First-principles data

When ScNb3C4 [Cmmm] is calculated with r2SCAN, the formation enthalpy is -0.73 eV per atom. We ran r2SCAN on NdNi2Sb2 [I4/mmm] and found that its formation enthalpy is -0.64 eV per atom. When AgCuZnSiTeS3 [P1] is calculated with r2SCAN, the formation enthalpy is -0.51 eV per atom. When Ni2Ge3O8 [C2/m] is calculated with HSE06, the formation enthalpy is -1.60 eV per atom. We ran r2SCAN on Ba4Ce2O7 [Cmce] and found that its formation enthalpy is -3.06 eV per atom. We ran HSE06 on LiSrP [P63/mmc] and found that its formation enthalpy is -1.09 eV per atom. When Sr4Hf3O10 [I4/mmm] is calculated with r²SCAN+rVV10, the formation enthalpy is -3.60 eV per atom. When double perovskite Ca2MgIrO6 is calculated with r2SCAN, the formation enthalpy is -2.32 eV per atom.